Q: What does DFT-r2SCAN give for one W interstitial in carbon-doped oxide (SiCOH) with one in four bridges being CH₂ (for q = +1, averaged over cells with only the lowest-energy site of each counted) (remark: this method missed its lab check; the glass is a bond-switching model)?
A: The distance from W to its nearest atom is 1.69 Å.